We ran r2SCAN+rVV10 on a Sr3V2O8(0001) [R-3m]/BaSnO3(100) [Pm-3m] stack and found that its work of separation (WoS) is 1.34 J/m², its shortest interatomic distance across the interface is 2.07 angstrom and its interfacial dipole is -2.27 eV.